Calculated properties

magnesium titanium oxide Mg₃Ti₂O₆ (C2/m, no. 12) by r2SCAN+U → magnetic moment 0.00 Bohr magnetons per atom
barium ruthenium oxide BaRuO₄ (P2₁/c, no. 14) by r2SCAN meta-GGA → magnetic moment 0.00 Bohr magnetons per atom
Sn3NbTe5 (P312) by r2SCAN+rVV10 → magnetic moment 0.00 Bohr magnetons per atom
SbBSeS₃ (Cmcm, no. 63) by r2SCAN+rVV10 → magnetic moment 0.00 Bohr magnetons per atom
sodium copper oxide Na₂CuO₂ (Cmc2₁, no. 36) by HSE06 hybrid DFT (remark: the magnetic order is undecided) → magnetic moment 0.20 Bohr magnetons per atom
Sr4CaSi2 (Pbam) by r2SCAN meta-GGA → magnetic moment 0.00 Bohr magnetons per atom
tungsten aluminum arsenide WAl₂As₄ (Cm, no. 8) by r2SCAN+rVV10 → magnetic moment 0.00 Bohr magnetons per atom
PtSb2S4 (P21/c) by r2SCAN+rVV10 → magnetic moment 0.00 Bohr magnetons per atom
calcium iridium oxide Ca₂IrO₄ (Pbam, no. 55) by r2SCAN meta-GGA → magnetic moment 0.00 Bohr magnetons per atom
copper vanadium fluoride CuVF₃ (R3̄c, no. 167) by r2SCAN+U → magnetic moment 0.00 Bohr magnetons per atom
tin molybdenum oxide Sn₂MoO₇ (P1̄, no. 2) by r2SCAN+rVV10 → magnetic moment 0.00 Bohr magnetons per atom
rock salt BaSe by r2SCAN+rVV10 → magnetic moment 0.00 Bohr magnetons per atom